Simulation summary

Task: estimate the r²SCAN+rVV10 result for the reaction H2O(g) → OH* + H* (dissociative adsorption; OH goes to the In atom and H to the As atom) at two bonded surface atoms (bare In and bare As) on clean InAs(110) surface (A = 1.57 nm² per surface cell).
Answer: Bader charge of reacting As (TS) -0.52 e, Bader charge of reacting In (TS) 1.05 e, Bader charge of reacting O (TS) -1.17 e and Bader charge of reacting H (TS) 0.06 e